1. reaction Hf(CH3O)(MeCp)(CH3)* → Hf(MeCp)(CH3)* + CH3O* on Hf/N-terminated HfN(100): rev-vdW-DF2 breaking Hf-O bond distance at the TS 3.34 Å, magnitude of the imaginary vibrational wavenumber at the saddle point, slab kept rigid 117 cm-1, net Bader charge of the adsorbate at the transition state -0.81 e, zero-point vibrational energy correction to the forward reaction barrier -0.06 eV